Computed values

formula & space group & method & volume per atom [A^3/atom] \\
\hline
tetragonal BaIn$_{4}$Sn$_{3}$ & P4/mmm & DFT-LDA & 29.4 \\